compound, symmetry, case, method, remark, formation energy with Fermi level in mid gap [eV], most stable charge with Fermi level in mid gap [e]
rhombohedral Sb₂Te₃, "R3̄m, #166", "zinc at an interstitial site (Znᵢ), chemical potentials referenced to the elemental phases", rev-vdW-DF2 with HSE06 band edges, an unsure finite-size correction; a lower state may be missing; not checked against measurements, 0.62, 2
As₂Se₃, "C2/m, #12", "magnesium at an interstitial site (Mgᵢ), chemical potentials referenced to the elemental phases", r²SCAN+rVV10 with HSE06 band edges, a lower state may be missing; not checked against measurements, -1.56, 2